Calculated properties

Q: What does ωB97M-V/SMD//B3LYP-D4 give for Si-O bond breaking by HCl(aq) in SiO2 modeled as a Si(OH)3-OSi(OH)3 cluster (associative route in 1 M pre-associated etchant with 3 extra explicit solvent waters) (remark: this method missed its lab check; the change with temperature is unreliable)?
A: The Gibbs energy of activation at 80 °C taken as the largest increase from the reactants or any preceding minimum is 88.4 kJ/mol and the lg(k/s⁻¹) per bond from Eyring theory at 80 °C and c(preassociated etchant) = 1 mol/L is -0.2.